Computed values

GFN1-xTB (tight binding) gives a sheet of WMoSe4 (+2.4% uniaxial strain along a shortest lattice vector) a computed band gap of 1.5 eV.
HSE06@PBE gives Ga2AlB3N6 [Amm2] a computed band gap of 3.5 eV.
DFT (r2SCAN) predicts that Al2InScO6 [R3, rhombohedral] ((0001)-plane biaxial strain: -3%) has a computed band gap of 4.5 eV.
DFT (LDA) predicts that In5Cl9 [R-3c, rhombohedral] ((0001)-plane biaxial strain: -2.4%) (remark: doubtful: the k-points may have missed a band edge, or a crossing of bands) has a computed band gap of 2.5 eV.
HSE06@PBE predicts that Ba2TeO5 [C2/c, monoclinic] has a computed band gap of 4.1 eV.
PBE+D3 predicts that Rb5PI2 [P4/mmm, tetragonal] (under an applied pressure of 1 GPa) has a computed band gap of 0.9 eV.
HSE06@PBE predicts that AlGa2As3 [Imm2, orthorhombic] ((001)-plane biaxial strain: +1.5%) has a computed band gap of 1.4 eV.
DFT (r2SCAN) predicts that NbHf3O8 [P2/m, monoclinic] has a computed band gap of 0.0 eV.